First-principles data

## amorphous Al2O3 film surface with an areal OH density of 7.2/nm², B2H6 adsorbed, 1.11 nm² cell
r2SCAN+rVV10 results
remark: includes a surface proton's move; one patch of a glass that a learned potential made; the slab has a lower form
Δμ per cell on adsorption (positive for positive end outward): -0.09 e Å
zero-point energy correction to the adsorption energy: 0.05 eV
entropy of adsorption in the harmonic approximation at 250 °C and 1 bar: -128 J/(mol K)

## clean Cu(111), Cl atom (in Al2Cl5; bonded to Al, and to Cu of the surface; one of 2 alike) of reacted Al2Cl6 (split into Al2Cl5 (on Cu) and Cl (on Cu)), coverage 1.14 per nm²
RPBE ΔSCF on r2SCAN+rVV10 geometries results
remark: its lab check passed, but had no case like this; other products may be lower
BE(Cl 2p3/2) relative to the Fermi edge with single-line experimental calibration: 198.54 eV

## amorphous HfO2 with 6.7 OH per nm², Cl atom (in Cl4MoO; bonded to Mo; one of 3 alike) of reacted MoOCl4 (split into Cl3MoO (on O) and Cl (on Hf)), coverage 0.84 per nm²
PBEsol ΔSCF on r2SCAN+rVV10 geometries results
remark: its lab check passed, but had no case like this; one small patch, and a learned potential made the glass; other products may be lower; less sure, as electrons probably drifted into a level that the hole pulls down
chlorine 2p3/2 ionisation energy referred to the adsorbate-free surface's vacuum level after calibration against a single measured line: 202.99 eV

## rutile magnesium fluoride [P42/mnm], Fe_Mg defect, in the growth that favours it most, with chemical potentials relative to the elements of 0 eV for Fe and -4.35 eV for Mg
r2SCAN with HSE06 band edges results
remark: not checked against measurements
defect formation energy at the valence band maximum (q = +1): -4.33 eV
defect formation energy at the valence band maximum (q = 0): 0.10 eV
defect formation energy at the valence band maximum (q = -1): 9.00 eV
midgap formation energy: 0.10 eV

## deprotonation of [Zr(C2H4NO2)(OH)3(H2O)] to [Zr(C2H4NO2)(OH)4]⁻ and H⁺ in aqueous solution, ligand, in any protonation state: glycinate
r2SCAN-D4/SMD//B3LYP-D4 with no outer waters and a literature proton hydration energy results
remark: the same calculation in ωB97M-V/SMD missed its lab check; the method's mean absolute error on like measurements is 4.0 log units
−log₁₀ Ka (T = 25 °C): 8.4

## the aqueous cleavage of the Si-O bond of Si(OH)3-OSi(OH)3 (a cluster model of SiO2) by acid hydrolysis with H3O⁺, 4 further explicit waters, etchant at 1 mol/L, associative path
PBE0-D3(BJ)/SMD//B3LYP-D4 results
remark: this method missed its lab check; probably too high, as the hydronium must stay beside the bond
Gibbs free energy of the product complex relative to the separated reactants at 25 °C: 27.1 kJ/mol

## rutile cell of 8 TiO2 formula units in which tin replaces 1 of the titanium atoms, (110) film clamped to the lattice of IrO2, space group P1, the ideal rutile cell's axes a ≤ b, single domain at 0 K and fixed strain
DFT-LDA results
remark: the same calculation in r2SCAN+rVV10 missed its lab check; seems to include a switch that may be irreversible; the cell is polar, so this may be a frozen ferroelectric's response; r2SCAN+rVV10 missed a lab check of how strain shifts anatase's soft mode; undoped rutile TiO2 comes out much too soft
P_ind normal to the film (E = 1 MV/cm, softer sense): 25.73 μC cm⁻²
energy-storage density W at 1 MV/cm normal to the film in the softer sense: 6.07 J/cm³

## clean Rh(111), Cl atom (bonded to 3 Rh of the surface) of adsorbed atomic Cl, coverage 1.01 per nm²
PBEsol ΔSCF on r2SCAN+rVV10 geometries results
remark: not checked against measurements
Cl 2p3/2 binding energy shift relative to Cl bonded to H in gas-phase HCl (work function of the adsorbate-free surface added): -3.32 eV